DFT results

monoclinic GeSe3Si (P2_1/c) was studied in r²SCAN+D4, where its lowest optic-mode frequency ω_opt,min equals 38 cm^-1, its highest Γ-point phonon frequency including LO–TO splitting equals 456 cm^-1, its total width Δω of the hyperbolic spectral ranges equals 128.1 cm^-1 and its lowest polar phonon frequency equals 47 cm^-1.